Simulation summary

Task: estimate the DFT (r2SCAN) result for Ag1 Al1 Cu2 in Ama2 (using the AgCu₂Sn cell parameters).
Answer: resistivity at 300 K 12.3 μΩ cm

Task: estimate the DFT (r2SCAN) result for Mo1 Pt5 in P-62m.
Answer: resistivity at 300 K 53.2 μΩ cm

Q: What does DFT (r2SCAN) give for cubic perovskite BaNbO3 in Pm-3m?
A: The resistivity at 300 K is 10.3 μΩ cm.

Task: estimate the DFT (r2SCAN) result for Ru1 Ti3 in P4/mmm.
Answer: resistivity at 300 K 43.1 μΩ cm

Experimentally, Pd2Si (P-62m) has a resistivity of 30 μΩ cm (single crystal, high-purity bulk).
Task: estimate the DFT (r2SCAN) result for palladium silicide in P4/nmm.
Answer: resistivity at 300 K 19.9 μΩ cm

Task: estimate the DFT (r2SCAN) result for In2 Pd2 Sc1 in P-3m1.
Answer: resistivity at 300 K 9.8 μΩ cm

Q: What does DFT (r2SCAN) give for Ag3 Ca2 Sn1 in R-3m?
A: The resistivity at 300 K is 22.5 μΩ cm.

Q: What does DFT-PBEsol give for CaCuO2 in P4/mmm (-0.8% biaxial strain in the (110) plane)?
A: The resistivity at 300 K is 6.1 μΩ cm.

Q: What does DFT-PBEsol give for C1 N2 Nb1 Ta2 in Ama2?
A: The resistivity at 300 K is 24.0 μΩ cm.

Q: What does DFT-PBEsol give for As1 La1 Sc1 in P4/nmm?
A: The resistivity at 300 K is 58.3 μΩ cm.

Q: What does DFT (r2SCAN) give for Ga2 La1 Sc1 in Fm-3m?
A: The resistivity at 300 K is 27.3 μΩ cm.

Task: estimate the DFT (r2SCAN) result for RuIrNiAl3 in P3m1 (on the lattice of RuCoNiAl3).
Answer: resistivity at 300 K 7.0 μΩ cm

Q: What does DFT (r2SCAN) give for Zn1 Zr3 in P6₃/mmc (using the MgZr₃ cell parameters) (remark: doubtful)?
A: The resistivity at 300 K is 180.3 μΩ cm.

Q: What does DFT-PBEsol give for As2 In3 N1 in P3m1 (uniaxial strain ε = +3% along [0001]) (remark: doubtful)?
A: The resistivity at 300 K is 77.1 μΩ cm.

Q: What does DFT (r2SCAN) give for Ir1 Pt1 in P4/mmm?
A: The resistivity at 300 K is 9.1 μΩ cm.

Q: What does DFT-PBEsol give for Ti1 Zn1 Zr2 in P4₂/mmc (using the Zr₂TiAu cell parameters)?
A: The resistivity at 300 K is 46.8 μΩ cm.